Simulation summary

cubic strontium chromite | DFT-r2SCAN | share of the positive part of the expansion at 300 K that modes with a negative Grüneisen parameter cancel, by r2SCAN: 0.00 % | mean linear thermal expansion at 300 K in the full quasi-harmonic approximation by r2SCAN: 12.1 10⁻⁶/K